Calculated properties

| Crystal | Space group | Case | Theory | Remark | Result |
|---|---|---|---|---|---|
| hexagonal ScNiSn | P-62m | r2SCAN structure | HSE06 + Boltzmann transport with a constant mean free path | the same calculation in r2SCAN missed its lab check; so anisotropic that a polycrystal's value can lie far from the mean | apparent carrier density from the size of the mean Hall coefficient at 295 K 1.59 ×10²² cm⁻³ |
| reaction Ta((CH3)3CNH)(NH)* → Ta((CH3)3CN)(NH)* + H* on N-terminated ε-TaN(10-11) | - | - | harmonic transition-state theory on optB88-vdW//rev-vdW-DF2 | the same calculation in rev-vdW-DF2 missed its lab check on barriers | log10 of the forward rate constant in s⁻¹ (200 °C) 5.0; log10 of the forward rate constant in s⁻¹ (300 °C) 6.4; log10 of the forward rate constant in s⁻¹ (400 °C) 7.3; log10 of the backward rate constant in s⁻¹ (300 °C, per site at unit coverages) -1.9 |
| am-ZrO2 | - | - | DD-PBE0 on r2SCAN+rVV10 cells | a learned potential made the glass | theoretical gap with tail states 5.66 eV |
| m-Hf0.5Zr0.5O2 (011) slab in vacuum (P21/c, 8 cation layers) | - | Hf and Zr in alternate planes, at -3% biaxial strain, bare | r2SCAN+rVV10 | not checked against measurements | effective coordination number in cation layer 7 (counted from the face with the higher vacuum level) 6.1; effective coordination number in cation layer 8 (counted from the face with the higher vacuum level) 5.0 |
| the aqueous equilibrium [Cu(H2O)6]²⁺ + C2H2O2S²⁻ ⇌ [Cu(C2H2O2S)(H2O)3] + 3 H2O | - | ligand, in any protonation state: thioglycolate | PBE0-D3(BJ)/SMD//B3LYP-D4 with 12 explicit outer waters | the same calculation in ωB97M-V/SMD missed its lab check; the method's mean absolute error on like measurements is 2.2 log units | log10 of the binding constant at 25 °C 17.6 |
| gaseous Si2H6S (SMILES [SiH3]S[SiH3]) | - | from the crystal with space group Pbcn, 8 formula units per primitive cell | rev-vdW-DF2 | - | dipole moment 0.82 D; lowest harmonic wavenumber 27 cm-1; mean Si-S bond length 2.148 Å |
| Al-site Mo at the [1-10] symmetric tilt Σ3 (112) grain boundary in CsCl-type NiAl | - | one solute atom per 0.80 nm² | PBEsol | not checked against measurements | segregation energy from a substitutional site in bulk NiAl (negative if bound) (most stable site) -0.23 eV |
| glassy SiO2 | - | one Ne atom, at one cell's lowest site, centred 3.07 Å from the nearest atom of the undisturbed glass, closest contact Ne to O 3.09 Å | r2SCAN on r2SCAN+rVV10 geometries | not checked against measurements; a learned potential made the glass | solution energy (from the free gas, negative if bound) -0.07 eV |
| N vacancy in a sandwich of monoclinic HfO2(010) between TiN(001) electrodes | - | in the electrode's outer plane at interface 1, at a site bonded to 5 Ti, 9.4×10¹³ per cm² | r2SCAN | one site in one model; only its sign was checked against measurements | shift of the electron barrier (positive if the effective work function rises) -0.07 eV |
| gas-phase dissociative electron attachment e⁻ + AlCl2(OMe) → AlCl(OMe) + Cl⁻ | - | - | PBE0-D3(BJ)//ωB97X-D3(BJ) | not checked against measurements | thermochemical threshold energy at 0 K 1.37 eV |
| I loss from cyclic CH(SiI2)CHCHCHCH* to cyclic CH(SiI)CHCHCHCH* and adsorbed I on Si-terminated NbSi2(10-12) | - | - | RPBE//rev-vdW-DF2 | not checked against measurements; a bond is so stretched that an adsorbate may be little more than its pieces | reaction energy (each species adsorbed separately) -0.51 eV |
| N-vacancy defect near the interface of an amorphous Al2O3 film on amorphous Si3N4 | - | 0.2 Å into the amorphous Si3N4 from interface 2, at a site bonded to 2 Al + 2 Si, Fermi level at the VBM of amorphous Si3N4, against N2 molecules | HSE06 | one site in one model; the defect moves or rebonds away from this site; includes a wider rearrangement of the stack; not checked against measurements | formation energy (charge +2) 1.31 eV |
| amorphous ternary oxide containing indium and zinc in a mole ratio of 1 to 3 | - | Zn atom (neighbours O at 1.97, 2.01, 2.02 and 2.03 Å; H at 1.74 Å; nearest metal Zn at 2.86 Å; 1.74 Å from the defect) at interstitial H (charge 0; as H on metal; nearest metals Zn at 1.7 Å, Zn at 1.8 Å, Zn at 2.5 Å, Zn at 2.8 Å and Zn at 2.8 Å) | r2SCAN | a learned potential made the glass; the structure isn't a minimum in HSE06; this form is never the stable one in HSE06 | net s spin on the atom (in its PAW sphere) -0.010 electrons; net p spin on the atom (in its PAW sphere) 0.002 electrons; net d spin on the atom (in its PAW sphere) 0.072 electrons |
| low-density amorphous InGaZnO4 (5.24 g/cm³) | - | O atom (bonded to 1 In and 2 Ga; 3.03 Å from the defect) at interstitial H (charge +1; as a hydroxyl; nearest metals Ga at 2.4 Å, Zn at 2.5 Å, Ga at 2.7 Å, Ga at 3.4 Å and Zn at 3.5 Å) | HSE06 on r2SCAN geometries | such values missed their lab check; a learned potential made the glass; the sign means little, as η is near 1 | quadrupole coupling C_Q of ¹⁷O -3.58 MHz |
| Cd-substituted wurtzite ZnS (25% cation-site substitution) | - | stress-free, one quasi-random Zn36Cd12S48 cell | r2SCAN | not checked against measurements | longitudinal sound speed along c at open circuit 5.53 km/s |
| the reaction Mo(NH2)F* → Mo(HF)(NH)* on Mo/N-terminated β-Mo2N(001) | - | - | rev-vdW-DF2 | this method missed its lab check | activation barrier from the adsorbed reactant 2.43 eV |
| Si dangling bond (backed by two Ge and one O) with added O near the interface of HfO2/SiO2 on Si0.75Ge0.25(001) strained to Si | - | 0.4 Å into the Si0.75Ge0.25 from interface 4, the lower (001) face of Si0.75Ge0.25 against SiO2 | HISS | one site in one model; the site was built around H, so may be tight; a lower structure may be missing; the passivant also bonds to other atoms; includes a wider rearrangement of the stack; not checked against measurements | binding energy (positive if bound) relative to a free O atom (charge -1 before and after) 6.81 eV; binding energy (positive if bound) relative to a free O atom (Fermi level at the VBM of Si0.75Ge0.25) 5.70 eV; binding energy (positive if bound) relative to a free O atom (Fermi level at mid-gap of Si0.75Ge0.25) 6.36 eV; binding energy (positive if bound) relative to a free O atom (Fermi level at the CBM of Si0.75Ge0.25) 6.81 eV |
| SiCl2 adsorbed on Si-terminated C54-TiSi2(111) | - | - | rev-vdW-DF2 | this method missed its lab check on binding energies | harmonic free energy of adsorption at 10 Pa (200 °C) -0.67 eV; harmonic free energy of adsorption at 10 Pa (300 °C) -0.42 eV; harmonic free energy of adsorption at 10 Pa (400 °C) -0.17 eV |
| gas-phase dissociation SnMe2(tBu) → SnMe2 + tBu | - | - | PBE0-D3(BJ)//ωB97X-D3(BJ) | not checked against measurements | bond dissociation energy at 0 K 1.23 eV |
| Al at the Cu(001)/TiN(001) coincidence interface | - | one solute atom per 0.83 nm², matched at 13:9 surface cells, rotated by 33.7°, TiN strained by 1.5% and 1.5% | RPBE | the same calculation in r2SCAN missed its lab check; an idealized interface, with no sites tried inside the TiN | Rice-Wang change in the work of separation per solute atom (negative if embrittling) (solute on the TiN fracture surface) 1.77 eV |
| reaction RuCl(CO)2* → Ru(CO)2* + Cl* on Ru/Si-terminated CsCl-type RuSi(110) | - | - | harmonic transition-state theory on optB88-vdW//rev-vdW-DF2 | the same calculation in rev-vdW-DF2 missed its lab check on barriers; the saddle is mainly another motion than the bond's breaking | log10 of the forward rate constant in s⁻¹ (200 °C) 9.5; log10 of the forward rate constant in s⁻¹ (300 °C) 10.1; log10 of the forward rate constant in s⁻¹ (400 °C) 10.5; log10 of the backward rate constant in s⁻¹ (300 °C, per site at unit coverages) 12.3 |
| gaseous BH(CO) | - | name: carbonylhydridoboron | ωB97M-V//ωB97X-D3(BJ) | not checked against measurements | vertical ionization energy 9.45 eV; adiabatic ionization energy 9.21 eV; vertical electron affinity 0.93 eV; adiabatic electron affinity 1.06 eV; anion vertical detachment energy 1.13 eV |
| the aqueous oxidation of the Si-Si bond of SiH2(OH)-SiF3 (a cluster model of silicon) by H2O2 | - | 3 further explicit waters, etchant at 1 mol/L, multistep oxidation | ωB97M-V/C-PCM//B3LYP-D4 | this method missed its lab check | Gibbs energy barrier at 25 °C (largest rise from the reactants or any minimum reached first) 56.3 kJ/mol; log10 of the Eyring rate per bond in s⁻¹ (25 °C, 1 mol/L of etchant) 2.9 |
| Au on Zr's site in amorphous Ni50Zr50 | - | mean over sites | PBEsol on r2SCAN geometries | not checked against measurements; a learned potential made the glass; only 1 site gave a value; sites were chosen for an easy hop of the host's atom | binding energy to a neighbouring Zr vacancy (positive if they attract) -0.21 eV; barrier to hop into a neighbouring Zr vacancy 0.49 eV |
| pair of neutral Cl and Au atoms in vacuum | - | lowest electronic state found | scalar-relativistic r2SCAN | - | energy of the next electron configuration found above the lowest (0.3 Å apart) 0.84 eV; energy of the next electron configuration found above the lowest (0.35 Å apart) 0.67 eV; energy of the next electron configuration found above the lowest (0.4 Å apart) 0.59 eV; energy of the next electron configuration found above the lowest (0.45 Å apart) 0.88 eV; energy of the next electron configuration found above the lowest (0.5 Å apart) 0.97 eV; energy of the next electron configuration found above the lowest (0.7 Å apart) 0.65 eV |
| bare Ru(0001) | - | reaction [C6H17N2Si]* + RuCp2 → C5H5* + [C6H17N2Si]Ru(C5H5)* (RuCp2 = bis(cyclopentadienyl)ruthenium) at a full inhibitor layer of bis(dimethylamino)dimethylsilane (bound by SiMe2(NMe2)2 → SiC6H17N2* + ½ H2; 1.9 per nm²), less one molecule per cell,, 1.57 nm² cell | rev-vdW-DF2//r2SCAN+rVV10 | not checked against measurements; from a constrained structure, not a true saddle | transition-state energy (relative to the separated reactants) 0.67 eV; activation barrier (from the adsorbed state) 1.58 eV |
| pair of neutral Cs and Hg atoms in vacuum | - | lowest electronic state found | scalar-relativistic r2SCAN | - | energy of the next electron configuration found above the lowest (1 Å apart) 0.20 eV; energy of the next electron configuration found above the lowest (1.1 Å apart) 0.58 eV; energy of the next electron configuration found above the lowest (1.2 Å apart) 0.85 eV; energy of the next electron configuration found above the lowest (1.8 Å apart) 0.88 eV; energy of the next electron configuration found above the lowest (2 Å apart) 0.69 eV; energy of the next electron configuration found above the lowest (2.2 Å apart) 0.51 eV |
| a-In–Ga–Zn–O with cation ratio In:Ga:Zn = 5:1:3 | - | O atom (bonded to 2 In and 2 Zn at 2.03 to 2.37 Å), defect-free, quenched sample 1 | HSE06 on r2SCAN geometries | such values missed their lab check; a learned potential made the glass; the sign means little, as η is near 1 | quadrupole coupling C_Q of ¹⁷O 2.95 MHz |
| ionizing electron–Mo(CO)2 collision in the gas phase that yields the Mo(CO) cation, a neutral CO fragment and 2 free electrons | - | - | B2GP-PLYP-D3(BJ)//ωB97X-D3(BJ) | not checked against measurements; a ground state's spin is unsure | thermochemical threshold energy at 0 K 8.38 eV |
| the reaction Al(EtCp)I* → AlI* + (EtCp)* on Al/Ir-terminated IrAl(110) | - | - | rev-vdW-DF2 | - | Al-C distance in the transition state (breaking bond) 2.50 Å; magnitude of the transition state's imaginary frequency (rigid slab) 81 cm-1; net Bader charge on the adsorbate in the transition state 0.65 e; zero-point correction to the forward barrier -0.01 eV |
| Si substituting for Co at the coincidence interface of Si-terminated CoSi2(111) with N-terminated wurtzite AlN(000-1) | - | one antisite atom per 1.10 nm², matched at 9:13 surface cells, rotated by 13.9°, AlN strained by 0.7% and 0.7% | r2SCAN | this method missed its lab check; an idealized interface, with no sites tried inside the AlN; the conductor would break within itself first | Rice-Wang change in the work of separation per antisite atom (negative if embrittling) (antisite atom on the CoSi2 fracture surface) -0.75 eV; change in the work of separation per area (antisite atom on the CoSi2 fracture surface) -0.11 J/m² |
| Ge (Fd-3m) with B on 3.12% of the Ge sites (1.4×10²¹ cm⁻³) | - | periodic array of neutral dopants, at the undoped r2SCAN lattice, no spin-orbit coupling, conduction band edge taken at L | TASK on r2SCAN geometries | not checked against measurements | number of free holes per dopant 1 |